{"formula": "p(2×1)-O/Mo(110) (0.5 ML, threefold hollow)", "case": "surface Mo atom (bonded to 2 O and 10 Mo, and to C of the adsorbate; 1.0 Å below the adsorbate-free surface's top heavy atom) beside reacted GaEt3 (split into C4H10Ga (on O) and C2H5 (on Mo)), coverage 0.89 per nm²", "xc": "r²SCAN ΔSCF on r²SCAN+rVV10 geometries", "remark": "its lab check passed, but had no case like this; other products may be lower", "Mo 3d5/2 BE (vs. EF, one-point calibration to experiment) [eV]": 228.37, "molybdenum 3d5/2 core-electron binding energy shift (ΔCEBE) from the same level in the substrate [eV]": 0.47, "Mo 3d5/2 XPS shift due to initial-state effects, measured from the substrate's own peak [eV]": 0.56, "final-state term of ΔEB(Mo 3d5/2) relative to the substrate peak [eV]": -0.09}